Computed values

## SrLaPt2P2 (space group P-3m1, no. 164)
vdW-DF3-opt2 results
average volume per atom: 21.4 A^3/atom